DFT results

1. CdHg$_{3}$Te$_{2}$Se$_{2}$ (space group C2, no. 5): DFT (LDA) (remark: doubtful: it includes the strain energy of another functional's geometry) formation energy -0.19 eV per atom
2. MgRh$_{2}$ZnGa$_{2}$ (space group P$\bar{3}$m1, no. 164): DFT-PBEsol formation energy -0.47 eV per atom
3. BeSnPAs (space group I212121): DFT (r2SCAN) mean atomic volume 21.0 Å³/atom
4. SnHf$_{2}$SiO$_{8}$ (space group P2/m, no. 10): hybrid DFT (HSE06) mean bond length between the Hf site and its 6 nearest neighbours 2.072 Å
5. V$_{4}$SiS$_{8}$ (space group F$\bar{4}$3m, no. 216): DFT-PBEsol DOS within ~0.4 eV of E$_{F}$ 0.568 states/eV per atom, spin polarization near the Fermi level 6.95 %, maximum local spin moment 0.374 μB
6. GeSi$_{7}$ (space group P$\bar{4}$3m, no. 215), +1.2% axial strain in the [111] direction: GFN1-xTB (tight binding) mean atomic volume 22.4 Å³/atom
7. Mg3Y2O6 (space group R3m): r2SCAN+D3(BJ)-ATM (remark: doubtful) harmonic mean of the directional hole effective masses 4.078 m_0
8. InAl$_{4}$N$_{5}$ (space group R$\bar{3}$m, no. 166), under an applied pressure of 8 GPa: DFT-PBEsol mean atomic volume 8.8 Å³/atom
9. Y$_{2}$In$_{3}$Ga$_{3}$N$_{8}$ (space group P3m1, no. 156): hybrid DFT (HSE06) calculated bandgap energy 1.58 eV
10. In$_{2}$Al$_{3}$Sb$_{5}$ (space group I$\bar{4}$m2, no. 119), under an applied pressure of 1 GPa: MACE-MPA-0+D3(BJ) (machine-learned potential) (remark: without LO-TO splitting) maximum zone-center phonon frequency (no LO-TO splitting) 307 1/cm
11. WCo$_{2}$Cu (space group I4/mmm, no. 139), lattice parameters set to WRh$_{2}$Cu values: DFT (r2SCAN) DOS within ~0.2 eV of E$_{F}$ 0.846 states/eV per atom, average electron speed at the Fermi level 2.478 10⁵ m/s, spin polarization near the Fermi level -28.16 %, maximum local spin moment 1.582 μB
12. MgSbO$_{2}$F (space group P2$_{1}$/m, no. 11), +2% uniaxial deformation along [001], cell otherwise fixed: rVV10 frequency of the lowest Γ-point optical mode (negative values denote imaginary frequencies) 84.19 1/cm
13. Y$_{2}$SbTe (space group P4/mmm, no. 123), lattice parameters set to In$_{2}$SbTe values: hybrid DFT (HSE06) (remark: without LO-TO splitting) maximum zone-center phonon frequency (no LO-TO splitting) 184 1/cm
14. LuIn$_{2}$Al (space group P4/mmm, no. 123): DFT-PBEsol incompressibility 69 GPa
15. Cd$_{3}$HgZn$_{2}$Te$_{6}$ (space group Cm, no. 8), (100) plane strained biaxially by +1%: hybrid DFT (HSE06) mean atomic volume 33.4 Å³/atom
16. Ta$_{5}$NbC$_{3}$ (space group Cm, no. 8): AM05 (remark: doubtful: it includes the strain energy of another functional's geometry) energy relative to the composition-weighted average of Nb$_{2}$C and Ta$_{2}$C in their P$\bar{3}$1m forms -1.309 meV atom⁻¹